{"formula": "amorphous In-Zn mixed oxide with a molar In-to-Zn ratio of 1:5", "case": "Zn atom (neighbours O at 1.93, 1.96 and 2.00 Å; H at 1.72 Å; nearest metal Zn at 2.65 Å; 1.72 Å from the defect) at interstitial H (charge -1; as H on metal; nearest metals Zn at 1.7 Å, Zn at 1.9 Å, Zn at 2.3 Å, Zn at 2.6 Å and Zn at 3.1 Å)", "xc": "r2SCAN ΔSCF", "remark": "not checked against measurements; a learned potential made the glass; usually not the lowest form at this charge; without the cell's charged background, about 0.2 eV higher per unit of positive charge", "Zn 2p core-level shift (CLS) from the mean Zn binding energy in the pristine film [eV]": 0.26}
{"formula": "substrate-free 1L-GaTe with one adsorbed Te atom", "xc": "r2SCAN+rVV10 with spin–orbit coupling", "remark": "such values missed their lab check", "charge-state transition level (+1/0) referenced to the VBM [eV]": -0.11, "charge-state transition level (+1/0) under the CBM [eV]": 1.82, "(+1/0) transition level referenced to vacuum [eV]": -5.52, "charge-state transition level (0/−1) referenced to the VBM [eV]": 1.92, "charge-state transition level (0/−1) under the CBM [eV]": -0.21, "(0/-1) transition level referenced to vacuum [eV]": -3.49}
{"formula": "amorphous InGaZnO_x (In/Ga/Zn molar ratio 2/1/2)", "case": "O atom (neighbours Ga at 1.79 Å (which has 4 O), In at 2.09 Å (5 O), In at 2.13 Å (5 O); 2.31 Å from the defect) at an O vacancy holding one H (charge +1; as H on metal; the missing O was bonded to 2 In, 1 Ga and 1 Zn; nearest metals Zn at 1.9 Å, In at 2.2 Å, Ga at 2.4 Å, In at 2.6 Å and Zn at 3.1 Å)", "xc": "HSE06 ΔSCF on r2SCAN geometries", "remark": "not checked against measurements; a learned potential made the glass; without the cell's charged background, about 0.2 eV higher per unit of positive charge", "O 1s core-level shift (CLS) from the mean O binding energy in the pristine film [eV]": 0.40}
{"formula": "gas-phase dissociation Nb(NtBu)Cl2 → NbCl2 + NtBu", "xc": "B2GP-PLYP-D3(BJ)//ωB97X-D3(BJ)", "remark": "not checked against measurements", "0 K bond dissociation energy [eV]": 5.74}
{"formula": "O-deficient, Yb-doped monoclinic ZrO2 (P21/c), 6.25% of cation sites holding Yb and 1.56% of O sites empty for charge neutrality", "case": "stress-free, Zr30Yb2O63 SQS supercell, one configuration", "xc": "DFT (PBEsol)", "remark": "not checked against measurements", "orientationally averaged ε∞": 5.21}
{"formula": "cleavage of free AlI3⁺ into AlI2 and I with the charge retained on the I fragment", "xc": "ωB97M-V//ωB97X-D3(BJ)", "remark": "not checked against measurements", "energy of dissociation at 0 K [eV]": 4.24}
{"formula": "Pt (111), bare", "case": "reaction MoCl5 → MoCl4* + Cl* at a full inhibitor layer of ethanol (bound by EtOH → C2H5O* + ½ H2; 4.2 per nm²), less one molecule per cell,, 1.67 nm² surface unit cell", "xc": "optB88-vdW//r2SCAN+rVV10", "remark": "not checked against measurements; from a constrained structure, not a true saddle; the inhibitors move aside, over an unknown barrier", "transition-state energy relative to the separated reactants [eV]": -0.98, "transition-state energy relative to the adsorbed state [eV]": 0.49, "change in transition-state energy due to the inhibitor (inhibited − uninhibited, most favorable site on each) [eV]": 1.37}
{"formula": "the gas-phase dissociative electron attachment e⁻ + Nb(NtBu)Cl → NbCl⁻ + NtBu", "xc": "ωB97M-V//ωB97X-D3(BJ)", "remark": "not checked against measurements; a ground state's spin is unsure", "0 K thermochemical threshold energy [eV]": 4.29}